{"formula": "TiV2", "sg": "Fd-3m", "xc": "r²SCAN+rVV10", "mean density of states in a window of roughly ±0.2 eV centred on EF [states/eV per atom]": 2.679}
{"formula": "YScAuAg", "sg": "F-43m, No. 216", "xc": "LDA", "mean density of states in a window of roughly ±0.2 eV centred on EF [states/eV per atom]": 0.764, "mean Fermi velocity ⟨vF⟩ [10⁵ m/s]": 3.971}
{"formula": "beta-lithium aluminide", "sg": "Fd-3m, No. 227", "case": "biaxial ε∥ = +1.5%, (110) plane", "xc": "LDA", "mean density of states in a window of roughly ±0.2 eV centred on EF [states/eV per atom]": 0.199, "mean Fermi velocity ⟨vF⟩ [10⁵ m/s]": 5.471}
{"formula": "HfCuSn", "sg": "P63mc, No. 186", "xc": "LDA", "mean density of states in a window of roughly ±0.2 eV centred on EF [states/eV per atom]": 0.395}
{"formula": "YCuZnAl", "sg": "R3m", "case": "on the lattice of CaCuZnAl", "xc": "LDA", "mean density of states in a window of roughly ±0.2 eV centred on EF [states/eV per atom]": 0.557, "mean Fermi velocity ⟨vF⟩ [10⁵ m/s]": 4.876}
{"formula": "NbCoNiAl", "sg": "F-43m, No. 216", "case": "4.5 GPa", "xc": "PBEsol", "mean density of states in a window of roughly ±0.2 eV centred on EF [states/eV per atom]": 1.008, "mean Fermi velocity ⟨vF⟩ [10⁵ m/s]": 2.101, "spin polarisation of the electronic states near the Fermi level [%]": -19.49, "largest on-site spin moment [μ_B]": 0.446}
{"formula": "Zr5Li", "sg": "P4/mmm, No. 123", "xc": "HSE06", "mean density of states in a window of roughly ±0.2 eV centred on EF [states/eV per atom]": 0.909, "shear modulus (VRH average) [GPa]": 33.91, "aggregate Young's modulus Y (VRH) [GPa]": 85.21, "single-crystal elastic constant C11 [GPa]": 134.3, "single-crystal elastic constant C12 [GPa]": 30.88, "single-crystal elastic constant C13 [GPa]": 44.87}
{"formula": "Ru2CuAl", "sg": "P4/mmm, No. 123", "xc": "r²SCAN-L", "mean density of states in a window of roughly ±0.2 eV centred on EF [states/eV per atom]": 0.847, "mean Fermi velocity ⟨vF⟩ [10⁵ m/s]": 3.670}
{"formula": "HfNbV2N4", "sg": "P3m1", "xc": "r²SCAN+rVV10", "remark": "doubtful: the average over energy may be far from the value at the Fermi level itself, and can even change the other way", "mean density of states in a window of roughly ±0.2 eV centred on EF [states/eV per atom]": 0.264}
{"formula": "Ti2GeSSe5", "sg": "P3m1, No. 156", "xc": "r²SCAN-L", "mean density of states in a window of roughly ±0.2 eV centred on EF [states/eV per atom]": 0.177}
{"formula": "YAl2 (yttrium dialuminide)", "sg": "P6/mmm, No. 191", "xc": "BLYP", "mean density of states in a window of roughly ±0.2 eV centred on EF [states/eV per atom]": 0.461, "mean Fermi velocity ⟨vF⟩ [10⁵ m/s]": 5.584}
{"formula": "V4CN", "sg": "P-3m1, No. 164", "xc": "HSE06", "mean density of states in a window of roughly ±0.2 eV centred on EF [states/eV per atom]": 0.430}
{"formula": "Mg2Pt3Si", "sg": "R-3m, No. 166", "case": "in the Mg2Ni3Si lattice", "xc": "SG4", "mean density of states in a window of roughly ±0.2 eV centred on EF [states/eV per atom]": 0.255}
{"formula": "CeCuOS", "sg": "P4/nmm, No. 129", "xc": "PBEsol+SOC", "mean density of states in a window of roughly ±0.2 eV centred on EF [states/eV per atom]": 1.494, "largest on-site spin moment [μ_B]": 0.801, "maximum magnitude of the site-projected orbital moment [μ_B]": 0.727}
{"formula": "Ag3Al", "sg": "Pm-3m", "case": "on the lattice of Ag3In", "xc": "optB88-vdW", "mean density of states in a window of roughly ±0.2 eV centred on EF [states/eV per atom]": 0.339, "mean Fermi velocity ⟨vF⟩ [10⁵ m/s]": 10.93}
{"formula": "ScHf4Ti", "sg": "Amm2, No. 38", "case": "biaxial ε∥ = -2.4%, (100) plane", "xc": "PBEsol", "mean density of states in a window of roughly ±0.2 eV centred on EF [states/eV per atom]": 0.731, "energy difference ΔE with respect to the unstrained lattice [meV per atom]": 15.00, "avg. in-plane stress (+ = tension) [GPa]": -4.857}